compound	case	theory	remark	A<sub>iso</sub>(³¹P) [MHz]	b(³¹P) (A∥ = a + 2b) [MHz]
Ga1 P1	Mg<sub>Ga</sub>-Mg<sub>Ga</sub> complex, charge -1, spin 1/2, about C2v symmetry, nucleus: P with 2 Ga at 2.30 to 2.31 Å and 2 Mg at 2.49 to 2.50 Å, with the most spin	HSE06	probably depends on the cell's size; the isotropic part lacks core polarization	55.6	127